Computed values

Q: What does r2SCAN give for tetragonal Al2Os2Hf (I4/mmm, No. 139)?
A: The bulk elastic modulus is 221 GPa.

Task: estimate the r2SCAN+rVV10 result for tetragonal MoNbS (P4/nmm, No. 129).
Answer: magnetic moment per atom 0.00 μB per atom

Q: What does r2SCAN give for the (110) surface of Y2Mn3Al9 (Cmcm)?
A: The γ_surf is 1.42 J/m^2.

Task: estimate the r2SCAN+rVV10 result for orthorhombic AgYSe (Pnma, No. 62).
Answer: formation energy from the elements -1.13 eV/atom

Q: What does r2SCAN give for orthorhombic WTi3N6 (Fdd2, No. 43)?
A: The magnetic moment per atom is 0.00 μB per atom.

Task: estimate the r2SCAN result for Li13MgScZr6N14 (P3).
Answer: modulus of rigidity 118 GPa and Young modulus 277 GPa

Task: estimate the r2SCAN+U+rVV10 result for the tetragonal Au2CuO4 (100) surface (I41/a, No. 88).
Answer: work function Φ 6.55 eV

Task: estimate the r2SCAN+rVV10 result for PdAuBi3 (Pm).
Answer: bulk elastic modulus 68 GPa

Q: What does r2SCAN give for the orthorhombic AlYGeO5 (201) surface (Pbam, No. 55)?
A: The ionization potential (IP) is 6.97 eV.

Q: What does HSE06 give for tetragonal GaHgS2Cl (I-42d, No. 122)?
A: The calculated smallest direct gap is 2.53 eV.

Q: What does the study of adsorption in HSE06 (starting from r2SCAN's structures) give for the orthorhombic CoNi3Te8 (011) surface (Pmma, No. 51)?
A: The HSE06 ΔE_ads(O) is 1.69 eV.

Task: estimate the r2SCAN result for the trigonal Bi14Au14Ba13 (0001) surface (P-3m1, No. 164).
Answer: γ_surf 0.34 J/m^2

Q: What does r2SCAN give for monoclinic Co3TlO6 (C2/m, No. 12)?
A: The average volume per atom is 11.3 Å³ per atom.

Task: estimate the HSE06 result for monoclinic lanthanum oxysulfate (C2/c, No. 15).
Answer: magnetic moment per atom 0.00 μB per atom

Q: What does HSE06 give for SnGe2Si (I-42d)?
A: The formation energy from the elements is 0.04 eV/atom.

Q: What does r2SCAN give for the tetragonal InCuPt2 (101) surface (P4/mmm, No. 123)?
A: The work function Φ is 4.65 eV.

Task: estimate the r2SCAN+rVV10 result for cubic ordered Cs0.75Na0.25MgTeCl (P-43m, No. 215).
Answer: calculated smallest direct gap 3.46 eV

Task: estimate the r2SCAN result for cubic ordered Mg0.25Zn0.75S (P-43m, No. 215).
Answer: density ρ 3.57 g/cm³, ΔE vs. competing phases 18 meV/atom and cohesive energy (E_coh) 3.37 eV/atom

Q: What does r2SCAN give for the (10-11) surface of TaNb3N4 (P-6m2)?
A: The γ_surf is 2.95 J/m^2.

Task: estimate the r2SCAN result for the (100) surface of MnPd15AsS15 (P1).
Answer: γ_surf 0.84 J/m^2

Task: estimate the r2SCAN result for MgRe2N4 (P63/mmc) (elements: metals).
Answer: formation energy of the most stable exchange antisite pair 8.09 eV

Task: estimate the r2SCAN result for triclinic Ti5Gd7O20 (P1, No. 1) (remark: the magnetic order is undecided).
Answer: largest site-resolved magnetic moment 6.87 μ_B, volume magnetization μ0M 0.16 T and energetic preference for ferromagnetism over the lowest-lying alternative ordering -3 meV per magnetic atom

Task: estimate the r2SCAN+rVV10 result for orthorhombic Al3ScC3 (Pnma, No. 62).
Answer: magnetic moment per atom 0.00 μB per atom

Q: What does r2SCAN+rVV10 give for tetragonal Mo3Ta3N4 (P4mm, No. 99)?
A: The formation energy from the elements is -0.93 eV/atom.